Simulation summary

DFT-PBEsol run on 2H-WS2 (space group P6_3/mmc), hydrogen-tantalum pair (H(i)–Ta(W)), 2H polytype, at the measured lattice, charge 0, C2v symmetry finished: average distance between the defect H atom and 2 neighboring W atoms = 1.837 angstrom